DFT results

DFT-PBEsol gives a neutral vacant platinum site in Bi₄Pt₃La₃ (I4̄3d, cubic) (40-atom supercell) an average DOS within approximately ±0.4 eV of the Fermi level of 0.773 states/eV per atom.